Computed values

Q: What does r²SCAN give for Na2YBiTe4 [P2/m]?
A: The E_form is -1.12 eV/atom.

Task: estimate the HSE06+D3(BJ) result for triclinic HgHCl [P1].
Answer: E_form -0.38 eV/atom